Calculated properties

- Zn₂SnO₄ (P₄₁₂₂):Mo_Sn 25%, 3.1×10²¹ cm⁻³, periodic array of neutral dopants, at the undoped r2SCAN lattice, no spin-orbit coupling: r²SCAN (remark: not checked against measurements) mean energy of the minority-spin Mo d level in the conduction band (above the valence band edge) 4.01 eV, bottom of the minority-spin Mo d level in the conduction band (above the valence band edge) 3.33 eV, top of the minority-spin Mo d level in the conduction band (above the valence band edge) 4.70 eV, filling of the minority-spin Mo d level in the conduction band 0.0 %, share on Mo of the minority-spin Mo d level in the conduction band 73 %